Calculations on rhombohedral CLiTi₂ (R3̄m, No. 166) with r²SCAN yield a mean atomic volume of 15.3 Å^3/atom.
With r²SCAN, we obtain for trigonal F₆LiPbRb (P312, No. 149) (lattice fixed to that of RbLiGeF₆) a conduction-band effective mass of 1.04 m_0.
Calculations on tetragonal Br₂CdCl₂K₂ (I4/mmm, No. 139) with SCAN yield a formation energy per atom of -1.77 eV/atom.
With PBEsol, we obtain for tetragonal Ga₃Mn₂Zr (P4/mmm, No. 123) a DOS near EF (about ±0.4 eV) of 0.730 states/eV per atom and a maximum site-projected spin moment of 2.527 μ_B.